First-principles data

crystal; symmetry; case; functional; remark; result
cubic K2SiF6; Fm-3m; (110) surface, 11.4 Å film; HSEsol; -; electron affinity (EA) 1.0 eV
Hf₂TiCo₃Ge₂Si; Pm; -; PBE; doubtful; total magnetic moment per atom 0.1 μB per atom